Computed values

With PBEsol, we obtain for Al2O3: the α-Al2O3(0001) surface with 1 F, 1 O and 1 H added, structure 917537 an energy from the start of 1.00 eV.

With PBEsol, we obtain for Si: the Si(001) surface with 1 B, 1 Cl and 3 H added, and 1 Si removed, structure 98f075 an energy from the start of 0.14 eV.

Calculations on GaN: the GaN(10−10) surface with 1 O and 3 H added, structure fdec89 with PBEsol yield an energy from the start of -0.53 eV.

With PBEsol, we obtain for 4H-SiC + 2 N + 1 Si (config. 000061) an energy from the start of -0.54 eV.